First-principles data

With DFT (r2SCAN), we obtain for chromium germanium carbide MAX phase a Vzz at the Cr nucleus of 0.26 ×10²¹ V/m², an EFG asymmetry parameter η at the Cr site of 0.00, an abs(CQ) for Cr of 0.928 MHz, a highest-frequency Cr NQR line of 0.464 MHz, a Vzz at the Ge nucleus of -19.3 ×10²¹ V/m² and an EFG asymmetry parameter η at the Ge site of 0.00.

With DFT (r2SCAN), we obtain for ScNi7 in P-6m2 a formation enthalpy of -0.1 eV atom⁻¹.

With DFT (r2SCAN), we obtain for Cu3TiTe2Se2 in Cmm2 a L* value of 65, an a* of -9, a CIELAB b* of 3 and a CIELAB chroma C* of 10.

Calculations on K2NdYS4 in P2/m, #10 with r2SCAN+rVV10 yield a b-axis electron effective mass of 0.52 m_e, a me* (2° from [100]) of 0.57 m_e and a conduction-band effective mass at 2° from the normal to the (001) plane of 0.78 m_e.

Calculations on La2ScNi9 in R-3m with DFT (r2SCAN) yield a plasma energy ħω_p of 2.21 eV, a r.m.s. Fermi speed of 2.21 ×10⁵ m/s, a figure of merit ρ0λ of 24.6 ×10⁻¹⁶ Ω m², a plasma frequency along the direction where it is lowest of 1.78 eV, a maximum plasma frequency of 2.39 eV and a product of resistivity and electron mean free path along the most favourable axis of 21.3 ×10⁻¹⁶ Ω m².

Calculations on BiB3S6 in P1, #1 with DFT (r2SCAN) yield an effective electron mass at 30° to the a* axis of 0.40 m_e, an effective mass mn* for electrons 25° away from [1−1−1] of 1.4 m_e and an effective mass mn* for electrons 8° away from [11−1] of 3.4 m_e.

Calculations on La3NiRh6Pt2 in R-3m with DFT (r2SCAN) yield a hyperbolic spectral bandwidth Δ(ħω) of 0.00 eV and an avg. Im ε_inter for λ from 800 to 2500 nm of 56.

Calculations on RbNaInI6 in P1, #1 with r2SCAN+rVV10 yield an occupied I 5p band centre relative to EF of -2.70 eV.